Calculated properties

tetragonal Mg2CdBi2 (No. 115); r2SCAN; theoretical density: 6.05 g/cm3; energy above the convex hull of competing phases: 60 meV/atom; E_coh per atom: 1.97 eV per atom; DOS(E_F): 0.07 per eV per atom
tetragonal CoAs2O4 (No. 135); r2SCAN+U; largest altermagnetic splitting between spin-up and spin-down bands: 0.21 eV; avg. altermagnetic splitting ΔE_avg: 0.029 eV; altermagnetic (AM) stabilisation energy ΔE = min(E_non-AM) − min(E_AM): 2.7 meV per magnetic atom
CeAgCl6 (P21/c); r2SCAN+U; incompressibility: 18 GPa
LaLu2N3 (P4mm), no spin; r2SCAN; theoretical density: 9.64 g/cm3; E_coh per atom: 6.30 eV per atom; DOS(E_F): 0.098 per eV per atom
SC16 GaAs (Pa-3); r2SCAN; magnetic moment: 0.00 μB per atom
triclinic MnGe2O4(AsO4) (No. 1); HSE06 (remark: the magnetic order is undecided); magnetic moment: 0.00 μB per atom
hexagonal Sc3In; r2SCAN; magnetic moment: 0.47 μB per atom [experiment: saturation moment per atom 0.0413 μB]
tetragonal Mn4Ir2Zn2C (No. 123), (112) face; r2SCAN; electron work function: 4.73 eV